* LaHTeSe (space group Pm, No. 6): rev-vdW-DF2 calculated bandgap energy 1.8 eV
* cesium potassium sulfide CsKS (space group P4_2/mmc, No. 131), using the CsRbS cell parameters: DFT-r2SCAN calculated bandgap energy 2.0 eV
* SrRuTeO6 (space group P312), -0.8% uniaxial strain along [0001]: HSEsol calculated bandgap energy 1.8 eV
* Ge3Se4O2 (space group P1), +1.2% biaxial strain in the (010) plane: DFT-HSE06 calculated bandgap energy 2.2 eV
* ScSeCl (space group F-43m, No. 216): DFT-r2SCAN calculated bandgap energy 1.8 eV
* Au2GaSb (space group R-3m): DFT-HSE06 calculated bandgap energy 0.0 eV
* lithium chromium oxide LiCrO2 (space group Cmcm, No. 63): DFT-PBEsol calculated bandgap energy 1.3 eV
* indium gallium aluminum arsenide InGa2AlAs4 (space group P3m1, No. 156): HSEsol calculated bandgap energy 1.0 eV
* ScAgTe2 (space group P-3m1): B1WC calculated bandgap energy 1.0 eV
* ordered Cd0.25Zn0.75Te (space group P-4m2, No. 115), under biaxial strain of -1.6% in the (001) plane: CAM-B3LYP calculated bandgap energy 4.5 eV
* Au2InGaS4 (space group I-4), on the lattice of Ag2InGaS4: SCAN0 calculated bandgap energy 1.4 eV
* Zr2SiGeO8 (space group I-4, No. 82): GW (G0W0 from PBE) calculated bandgap energy 6.0 eV